PET-OMAD-S (machine-learned potential) predicts that Zr₃TiRh₄ [P4/mmm, #123] has a lowest Γ-point phonon frequency excluding acoustic modes (imaginary reported as negative) of 44.60 cm⁻¹.